At the PET-OMat-S (machine-learned potential) level, AlB$_2$N$_3$ (P3m1) shows a volume of 7 Å³ per atom.
At the vdW-DF-cx level, IrCsRb$_2$O$_6$ (Fm$\bar{3}$m) shows a volume of 20 Å³ per atom.
At the HISS level, Cu$_4$NbIn (F$\bar{4}$3m) shows a volume of 14 Å³ per atom.
According to LDA, AlAuTi (P$\bar{6}$m2) has a volume of 16 Å³ per atom.